Computed values

Li₃Ta₃O₈N (P1, triclinic), middle pair / HSE06 hybrid DFT / cell length a 6.214 Å / lattice constant b 7.966 Å / unit-cell edge length c 8.278 Å / shortest N–N distance 3.292 Å
Au₃Ag₃Ga (P6₃/m, hexagonal) / r2SCAN meta-GGA / cell length a 7.635 Å / unit-cell edge length c 4.762 Å
ScZr₅Zn₄ (P4/mmm, tetragonal) / r2SCAN meta-GGA / cell length a 3.304 Å / unit-cell edge length c 17.85 Å / density 6.497 g cm⁻³ / mean nearest-neighbor separation 2.912 Å / minimum interatomic distance 2.874 Å
TaMo₂C₂ (C2/m, monoclinic) / r2SCAN meta-GGA / cell length a 5.292 Å / lattice constant b 3.055 Å / unit-cell edge length c 7.601 Å / density 11.03 g cm⁻³ / mean nearest-neighbor separation 2.138 Å / avg. distance from Ta to its 6 NNs 2.210 Å